DFT results

formula, symmetry, system, theory, remark, calculated band gap [eV]
FeCo2PdN (iron cobalt palladium nitride), P4/mmm, -, MGGAC, -, 0.00
ZrTe2 (zirconium telluride), I-42d, -, HSE06, -, 1.30
TlGaSeTe, P-6m2, -1.5% biaxial strain in the (0001) plane, r²SCAN0, -, 1.00
Pb4H6Cl10Si4, P-1, "-3.6% uniaxial strain along [100], other dimensions held", LDA, -, 2.32
Rb2KAg3Sb2, R-3m, -1% biaxial strain in the (10-10) plane, GW (G0W0@r²SCAN), -, 1.90
V8CrRe, C2/m, -, HSE06, doubtful: it relaxed to a cell whose proportions differ from the given one's by over 8%, 0.00
Cs2PF6, Fm-3m, -, r²SCAN, "doubtful: a missing or small moment may come from starting with too little spin, or none", 0.00
intermetallic Sc4RuNi, I422, pressurized to 4 GPa, HSE06, -, 0.00